Simulation summary

[PBE+D3(BJ)] CdI2-type HfS₂, +0.5% isotropic strain within the (0001) plane: strain normal to the (0001) plane = -0.198 %
[GGA-PBEsol] ferroelectric LiTaO₃, -4.5% isotropic strain within the (0001) plane: strain normal to the (0001) plane = 3.003 %
[rev-vdW-DF2] GeS (R3m), -2% biaxial strain in the (0001) plane: strain normal to the (0001) plane = 2.801 %
[GGA-PBEsol] LuRuB (#189), +1% isotropic strain within the (0001) plane: strain normal to the (0001) plane = -0.993 %
[GGA-PBEsol] VMnFe4 (P-6m2), +1.5% biaxial strain in the (0001) plane (remark: doubtful): strain normal to the (0001) plane = -0.820 %
[GGA-PBEsol] ordered Ta₀.₅Nb₀.₅C (#174), -2.4% isotropic strain within the (0001) plane: strain normal to the (0001) plane = 1.751 %
[GGA-PBE] Mo3IrO8 (R-3), -1.6% biaxial strain in the (0001) plane: strain normal to the (0001) plane = 1.187 %
[GGA-PBEsol] CsVBr₃ (#194), +1.5% isotropic strain within the (0001) plane: strain normal to the (0001) plane = -0.422 %
[GGA-PBE] ordered In₀.₅Ga₀.₅As (#156), -0.5% isotropic strain within the (0001) plane: strain normal to the (0001) plane = 0.220 %
[GGA-PBEsol] VMoN₂ (#164), -3% isotropic strain within the (0001) plane: strain normal to the (0001) plane = 1.453 %
[GGA-PBE] ordered Cd₀.₅Zn₀.₅S (#156), +2.4% isotropic strain within the (0001) plane: strain normal to the (0001) plane = -1.627 %
[GGA-PBE] V₂STe₂ (#156), -1.2% isotropic strain within the (0001) plane: strain normal to the (0001) plane = 0.283 %
[r²SCAN] PbCdSe₂ (#166), +3% isotropic strain within the (0001) plane: strain normal to the (0001) plane = -2.947 %
[GGA-PBE] ordered Ge₀.₄Si₀.₆C (#156), -1.5% isotropic strain within the (0001) plane: strain normal to the (0001) plane = 0.330 %
[r²SCAN] VMo3N4 (P-3m1), +1% biaxial strain in the (0001) plane: strain normal to the (0001) plane = -0.547 %
[r²SCAN] Ti6AlSiC4 (P-6m2), +1% biaxial strain in the (0001) plane: strain normal to the (0001) plane = -0.488 %
[GGA-PBE] RuIr3O8 (R-3), -1.6% biaxial strain in the (0001) plane: strain normal to the (0001) plane = 1.161 %
[GGA-PBEsol] Nd2AlGaO6 (R-3), +1.5% biaxial strain in the (0001) plane: strain normal to the (0001) plane = -0.928 %
[rev-vdW-DF2] Ge₂VSbTe₅ (#156), -0.8% isotropic strain within the (0001) plane: strain normal to the (0001) plane = 0.682 %
[GGA-PBEsol] hexagonal La₂O₃, +3% isotropic strain within the (0001) plane: strain normal to the (0001) plane = -3.965 %
[GGA-PBE] Ba₃SrNb₂O₉ (#164), -1.5% isotropic strain within the (0001) plane: strain normal to the (0001) plane = 1.674 %
[GGA-PBEsol] InCu₃O₂ (#166), +0.8% isotropic strain within the (0001) plane: strain normal to the (0001) plane = -0.953 %
[GGA-PBEsol] GaN, -1% isotropic strain within the (0001) plane: strain normal to the (0001) plane = 0.479 %
[GGA-PBE] CrVO3 (R32), -2% biaxial strain in the (0001) plane: strain normal to the (0001) plane = 1.962 %